Calculated properties

According to r²SCAN+rVV10, the band of the Si-O stretch of OH bonded to Si (mixed with the motion of the slab's own bonds; the higher in wavenumber of 2 such; one mode per cell) at the reacting site before the step O-H* + SiMe3Cl → O-SiMe2Cl* + CH4 on amorphous SiO2 with a surface OH density of 4.1 nm⁻² (1.5 nm² surface cell) (remark: one small patch, and a learned potential made the glass) has a mean internuclear distance r of the bonds taking part in the stretch of 1.620 Å, a Cartesian interatomic force constant along the bond of 28.6 eV/Å² and an assigned motion's contribution to the vibrational band of 66 %.
According to GGA-PBEsol, the band of the Ge-C stretch of CH3 bonded to Ge (one mode per cell) at the reacting site after the step SiH3CH3(g) → SiH3* + CH3* (at neighbouring atoms of two dimers in one row (bare Ge and bare Ge)) on otherwise H-covered Si(001)-2×1 (2.4 nm² cell) (remark: the product may have lower forms) has a mean internuclear distance r of the bonds taking part in the stretch of 1.966 Å.